{"formula": "gaseous ZrCl2(OH)2", "case": "name: dichlorodihydroxozirconium", "xc": "r2SCAN-D4//ωB97X-D3(BJ)", "remark": "not checked against measurements", "vertical ionization energy [eV]": 10.64, "AIE [eV]": 10.32, "EA_ad [eV]": 0.51, "vertical detachment energy of the anion [eV]": 1.62}
{"formula": "BaHg2Tl2", "sg": "P42/mnm", "case": "r2SCAN structure", "xc": "DFT-r2SCAN", "average carrier speed at the Fermi level [×10⁵ m/s]": 5.01}
{"formula": "hybrid organosilica glass (SiCOH) with CH2 substituted for one in four bridging oxygens (simulation cell Si32C16O48H32)", "case": "reaction Si-C + NH3 → Si-NH2 + H-C of one molecule with one Si-C bond, lowest located in a site search for this bond type", "xc": "r2SCAN+rVV10", "remark": "barely checked against measurements; the glass is a bond-switching model; probably about 0.2 eV too low, to judge by coupled cluster on molecules", "barrier height ΔE‡ relative to the infinitely separated molecule and glass [eV]": 1.55}
{"formula": "fcc Cu(111)/bcc Mo(110)/fcc Cu(111) sandwich with 4 atomic layers of Mo", "case": "bottom layer first, near-coincidence cell with 10, 8 and 10 surface unit cells, strain no more than 1.1%, twist angles between neighbouring crystals' close-packed directions θ1 = 6°, θ2 = 6°, parallel lead orientations (no twin)", "xc": "DFT-PBEsol", "remark": "the same calculation in r2SCAN missed its lab check; an idealized interface", "adhesion energy between the molybdenum layer and the upper copper [J/m2]": 3.83}